| Crystal | System | Theory | Remark | Core-level Ru 3d5/2 binding-energy shift (relative to the substrate's own line) [eV] |
|---|---|---|---|---|
| bare RuAl(110) | surface Ru atom (bonded to 6 Al and 4 Ru, and to S of the adsorbate; 0.2 Å above the adsorbate-free surface's top heavy atom) beside reacted SF6 (split into F3S (on Ru), 2 × F (on Al and Ru) and F (on Al)), coverage 1.00 per nm² | RPBE ΔSCF on r2SCAN+rVV10 geometries | its lab check passed, but had no case like this; other products may be lower | 0.78 |